Calculated properties

At the PBEsol level, TaNb3Ru4 (Cmmm) (remark: without LO-TO splitting) shows a highest-frequency Γ mode without LO–TO splitting of 256 1/cm.

According to PBE, trigonal Co2 Fe1 (0001) (P-3m1, No. 164) (6.2 Å slab) has a mean nearest-neighbor separation of 2.495 angstrom, a film thickness t from the outermost nuclear positions of 4.057 angstrom and a shortest interatomic contact of 2.495 angstrom.

According to vdW-DF-C09, H_i⁰ in trigonal ordered W0.25Mo0.75Se1.25Te0.75 (P3m1, No. 156) (36-atom simulation cell, with respect to the elemental phases) (remark: doubtful: it includes the strain energy of another functional's geometry) has a ΔEf of 0.54 eV.

At the PBE level, tetragonal Ge2 Si1 (100) (I-4m2, No. 119) (film thickness: 4.0 Å, termination: H) shows a theoretical minimum direct band gap of 1.991 eV.

According to r2SCAN, cubic ordered Al0.75In0.25N (P-43m, No. 215) (remark: doubtful: it includes the strain energy of another functional's geometry) has an energy relative to the composition-weighted average of InN and AlN in their F-43m forms of 56.25 meV per atom.

At the HSE06@PBE level, a sheet of HfSSe (P21/m) (2 layers) shows a theoretical energy band gap of 1.63 eV.

According to PBEsol, In_Pb in rock salt lead telluride (1 of 16 replaced) (remark: doubtful) has a total spin magnetic moment of the cell of 0.003 Bohr magnetons and a highest spin moment of any atom of 0.000 Bohr magnetons.

At the PBE level, Co4SiGe3 (R3) shows a bulk modulus B of 168 GPa.

According to rev-vdW-DF2, hexagonal close-packed osmium (10-10) (7.1 Å slab) (remark: doubtful: it includes the strain energy of another functional's geometry) has a specific surface energy of 3.99 J/m2.

According to MACE-MPA-0 (machine-learned potential), Ga2AlN2P (Cm) has a bulk modulus B of 106 GPa.

According to PBEsol, Hg2SSe (Pmn21) has a cell volume per atom of 27.2 Å^3/atom.

At the PBE level, V_O⁰ (site 1 of 2) in orthorhombic ordered Ge0.5Si0.5O2 (C222_1, No. 20) (24-atom supercell) shows a mean outward NN displacement Δr around the defect of -0.288 angstrom and a maximum host-atom displacement of 0.654 angstrom.

At the r²SCAN+rVV10 level, orthorhombic Ge6 Nb2 Ta1 (C222, No. 21) (remark: doubtful: it includes the strain energy of another functional's geometry) shows an energy relative to the composition-weighted average of TaGe2 and NbGe2 in their P6222 forms of -0.679 meV per atom.

At the revPBE level, the (111) surface of Ti3Sn (Pm-3m) (9.6 Å film) shows a theoretical energy band gap of 0.00 eV.

According to HSE06@PBE, cubic dicalcium silicide (111) (4.1 Å slab) has an electron affinity χ of 1.96 eV.

According to PBEsol, V_O⁰ (next to 1 Cd and 3 Zn) in orthorhombic Cd1 Mg1 O6 Zn4 (Pmm2, No. 25) (24-atom simulation cell, with respect to the elemental phases) has a ΔEf of 3.33 eV.

According to PBEsol, orthorhombic platinum silicide (100) (8.4 Å slab) has a DOS near EF (about ±0.2 eV) of 0.356 states/eV per atom.

According to r2SCAN, V_In⁰ in Zr2InC MAX phase (32-atom simulation cell, with respect to the elemental phases) (remark: doubtful: it includes the strain energy of another functional's geometry) has a ΔEf of 2.70 eV.

At the MACE-MPA-0 (machine-learned potential) level, monoclinic ordered Sc0.125Al0.625In0.25N (P2/m, No. 10) shows a bulk modulus B of 221 GPa.

According to MS2, Ge_Al in CsCl-type AlNi (1 of 16 replaced) has a DOS near EF (about ±0.4 eV) of 0.429 states/eV per atom.

According to rSCAN, B1 zinc oxide (001) (10.7 Å slab) has a theoretical energy band gap of 1.36 eV. When bulk ZnO (hexagonal) is measured, the band gap is 3.44 eV (direct, at low temperature).

According to rVV10, a sheet of hexagonal boron nitride (P-6m2, No. 187) (3-layer stack) has a cleavage energy Ecl of 0.47 J/m2.

According to LDA, rhombohedral ordered Cd0.5Mg0.5S0.5Se0.5 (11-20) (R3m, No. 160) (8.3 Å slab) has an ionization potential (IP) of 6.18 eV.

At the HSE03 level, V_Te⁰ (next to 3 Ge and 3 Sc) in trigonal Ge2 Sc2 Te5 (P-3m1, No. 164) (36-atom supercell) shows a theoretical largest Eg near the Fermi energy of 0.663 eV and a theoretical ε(lowest unoccupied) − ε(highest occupied) of 0.663 eV.